First-principles data

crystal; method; remark; gate threshold voltage shift [V]; extra thickness [Å]; energy per cation with respect to the bulk crystalline oxide [eV]
amorphous SiO2/predominantly crystalline HfO2 with an oxide layer of 75% niobium and 25% lanthanum; r2SCAN; a learned potential made the glass; -0.256; 3.275; -0.242
amorphous SiO2/predominantly crystalline HfO2 with an oxide layer of 50% aluminum and 50% phosphorus; r2SCAN; a learned potential made the glass; -0.025; 2.970; -0.285